Computed values

crystal; space group; case; functional; remark; result
atomic H adsorbed on Si-terminated tetragonal MoSi2(112) precovered with 4.0 N(CH3)2 per nm²; -; surface cell area 1.24 nm²; optB88-vdW//rev-vdW-DF2; the same calculation in rev-vdW-DF2 missed its lab check on clean surfaces; "formation energy w.r.t. H2 gas -0.38 eV; weakening of adsorption relative to the clean surface (positive if weaker) 0.16 eV"
amorphous indium gallium zinc oxide with an atomic ratio of In:Ga:Zn = 2:1:3; -; "O atom (bonded to 1 In, 1 Ga and 2 Zn; 3.14 Å from the defect) at interstitial H (charge -1; as H on metal; nearest metals Ga at 1.6 Å, Ga at 2.0 Å, Zn at 2.6 Å, Zn at 3.1 Å and In at 3.3 Å)"; r2SCAN; "not checked against measurements; a learned potential made the glass; usually not the lowest form at this charge; without the cell's charged background, about 0.2 eV higher per unit of positive charge; with the core hole its sign may differ"; "initial-state chemical shift of the O 1s binding energy from its mean in the defect-free film 0.18 eV; defect-induced initial-state shift in the O 1s binding energy of the same atom 0.06 eV"
AuCd-type MoPt; -; -; r2SCAN; not checked against measurements; "Sharvin conductance per unit area through the (111) plane 0.850 ×10¹⁵ S/m²; direction-averaged specific Sharvin conductance 0.759 ×10¹⁵ S/m²"
gaseous CHCl2I; -; name: dichloroiodomethane; PBE0-D3(BJ)//ωB97X-D3(BJ); "not checked against measurements; not a one-electron transition, so may not be a spectrum's first strong band"; VDE of the anion (dissociated into weakly bound fragments) 3.32 eV
reaction RuCp2(g) + CH3OH(g) → Ru(s) + 2 CpH(g) + HCHO(g); -; -; rev-vdW-DF2; this method missed its lab check, putting depositions too far uphill; "ΔE_rxn (electronic) 1.19 eV; reaction free energy at 200 °C with each gas at 1 bar 0.16 eV; reaction free energy at 300 °C with each gas at 1 bar -0.03 eV; reaction free energy at 400 °C with each gas at 1 bar -0.21 eV"
bare Cu(111); -; "(cyclopentadienyl)tris(dimethylamido)hafnium adsorbed on a full inhibitor layer of methanethiol (bound by MeSH → CH3S* + ½ H2; 6.1 per nm²), 1.48 nm² cell"; optB88-vdW//r2SCAN+rVV10; not checked against measurements; adsorption energy for molecular (undissociated) adsorption, negative if favorable -0.93 eV
Si0.5Ge0.5(100)(2×1) with one F per dimer atom; -; etch step (*Si)2(*SiF)GeF + HF(g) → (*Si)2GeF2 + *SiHF (HF breaking the Ge-Si dimer bond), starting geometry around one Ge atom: Ge-F bond of 1.74 Å, Ge-Si bonds of 2.40, 2.41 and 2.46 Å, in a cell of 1.22 nm²; r2SCAN+rVV10; "not checked against measurements; one random arrangement of the alloy"; "reactant adsorption energy before reaction (negative means binding) -0.47 eV; E(product) − E(separated reactants) -0.87 eV"
Pca2_1 HfO2 (110) slab in vacuum (8 cation layers); -; polar c direction, ε∥ = +3% (biaxial), both faces bare; r2SCAN+rVV10; "not checked against measurements; the k-mesh can miss a band edge"; electron affinity E_vac − EC (bulk EC, avg. of both faces) 1.36 eV
intralayer Ni interstitial in free-standing monolayer 1T-PtSe2; -; -; HSE06; such values missed their lab check; "ε(-/0) − Ev 1.44 eV; Ec − ε(-/0) 0.54 eV; ε(0/-1) − E_vac -4.69 eV"
amorphous ternary oxide containing gallium and zinc in a mole ratio of 5 to 1; -; "Ga atom (bonded to 4 O; 3.60 Å from the defect) at interstitial H (charge +1; as a hydroxyl; nearest metals Ga at 2.3 Å, Ga at 2.4 Å, Ga at 2.5 Å, Ga at 2.5 Å and Ga at 3.1 Å)"; LAK on r2SCAN geometries; "such values missed their lab check; a learned potential made the glass"; gallium-71 quadrupolar coupling C_Q -14.5 MHz
Ir; Fm-3m, no. 225; unsupported 3-nm-thick nanosheet with (110) faces, made, 22-layer slab; r2SCAN; this method missed its lab check on elements' work functions; Φ 4.92 eV
solid Ga(CH2tBu)(acac)(Me) (CH2tBu has SMILES CC(C)(C)[CH2-]); -; hypothetical P21/c molecular crystal with 4 formula units in the primitive cell, packing taken from the In analog; rev-vdW-DF2; -; "density 1.326 g/cm3; lattice parameter along the unique axis 7.028 Å"
abstraction reaction SiH4 + Cl → SiH3 + HCl in the gas phase; -; -; ωB97X-D3(BJ); -; "length of the new chlorine–hydrogen bond in the second reaction product 1.28 Å; MBO of the newly formed Cl–H bond in product 2 0.99; Hirshfeld partial charge q(Cl) in the second product -0.13 e"
YMgCu4; F-43m; -; TASK; not checked against measurements; "SF, summed over both spins 22.5 Å⁻²; ⟨vF⟩ 6.33 ×10⁵ m/s; electronic density of states at the Fermi energy, N(EF) 0.359 states/(eV atom)"
silicon (space group Fd-3m) substitutionally doped with boron to 2.3×10²⁰ atoms/cm³ (0.463 atomic percent); -; periodic charge-neutral doping, pristine r2SCAN lattice constants, SOC not included; r2SCAN; not checked against measurements; "EV − EF 0.117 eV; depth of EF below the CB edge 0.887 eV"
gas-phase dissociative electron attachment e⁻ + CF3CF=CHF → CHF=CF + CF3⁻; -; parent molecule: (Z)-1,2,3,3,3-pentafluoropropene; PBE0-D3(BJ)//ωB97X-D3(BJ); not checked against measurements; thermodynamic energy threshold E_thr at 0 K 3.01 eV
4H-SiC(0001), with one OH on each top Si atom; -; ordered monolayer of the silanetriol C12H28O3Si (O-H* + R-Si(OH)3 → O-Si(OH)2R* + H2O, R = dodecyl); optB88-vdW on rev-vdW-DF2 geometries; "this kind of calculation missed its lab check; on the hexagonally stacked one of this polytype's two terraces; the silanes aren't cross-linked"; coverage Γ of lowest E per molecule (tested at 3.49, 4.07 and 4.88) 4.07 molecules/nm²
HfRuSi; P-62m, no. 189; crystal structure from r2SCAN; HSE06; -; "ρλ along the a axis at constant λ 52.4 ×10⁻¹⁶ Ω m²; resistivity–mean free path product for transport along c, constant-λ approximation 6.72 ×10⁻¹⁶ Ω m²; ρ0λ from the directionally averaged conductivity in the constant-mean-free-path approximation 16.1 ×10⁻¹⁶ Ω m²"
cubic AlP; -; B incorporated on the P sublattice, charge -2, defect conc. 1E20 cm-3, w/o free-carrier scattering; r2SCAN + T-matrix and Boltzmann transport; "this method missed its lab check on dopants that give free carriers; the defect's scattering is probably a little low"; "relative lowering of the 300 K lattice thermal conductivity 23 %; excess thermal resistivity at 300 K 2.8 m K/kW"
beta-brass (CuZn); -; crystal structure from r2SCAN; HSE06 + Boltzmann transport with a constant mean free path; the same calculation in r2SCAN missed its lab check; ordinary RH (295 K, B → 0) 0.444 ×10⁻¹⁰ m³/C
gas-phase protolysis Ni(CH2CHCH2)Cp + N2H4 → Ni(NH2NH)Cp + CH3CHCH2; -; -; transition-state theory with Eckart tunneling on PW6B95-D3(BJ)//ωB97X-D3(BJ); the same calculation in ωB97M-V missed its lab check on rates; "log10 k_HPL at 100 °C (k in cm³/molecule/s) -24.6; log10 k_HPL at 200 °C (k in cm³/molecule/s) -22.5; log10 k_HPL at 300 °C (k in cm³/molecule/s) -21.1; log10 k_HPL at 400 °C (k in cm³/molecule/s) -20.0"
polar orthorhombic (Pca21) ZrO2 with Mg on 3.12% of the cation sites and compensating vacancies on 1.56% of the O sites; -; (111)-oriented film, ε = -2% (biaxial), one Zr31MgO63 special quasirandom structure, monodomain, x1 along the long cell axis, x3 along P referenced to fluorite; r2SCAN; not checked against measurements; "stiffness matrix element C11 387 GPa; stiffness matrix element C22 390 GPa; stiffness matrix element C33 381 GPa; stiffness matrix element C23 132 GPa; stiffness matrix element C13 122 GPa; stiffness matrix element C12 158 GPa"
amorphous ternary oxide containing gallium and zinc in a mole ratio of 2 to 1; -; "O atom (bonded to 2 Ga and 1 Zn; 2.88 Å from the defect) at an O vacancy (charge 0; the missing O was bonded to 3 Ga; nearest metals Ga at 1.4 Å, Ga at 1.6 Å, Ga at 2.3 Å, Zn at 3.2 Å and Ga at 3.3 Å)"; r2SCAN; "not checked against measurements; a learned potential made the glass; with the core hole its sign may differ"; "initial-state chemical shift of the O 1s binding energy from its mean in the defect-free film -0.23 eV; defect-induced initial-state shift in the O 1s binding energy of the same atom -0.32 eV"
AlN(0001) (top-layer Al sites: 75% Al-OH, 25% Al-H2O); -; etch step *Al + *OH + HF(g) + NH3(g) → *Al-F + H2O(g) + NH3(g) (HF turning OH into H2O, with NH3 as the proton's relay), 1.00 nm² surface cell; r2SCAN+rVV10; "not checked against measurements; other bonds change too; the polar slab has an unscreened field; the surface is metastable, as it has a lower form"; "energy of the separated products relative to the separated reactants -0.29 eV; reaction energy from separated reactants to adsorbed products -1.74 eV"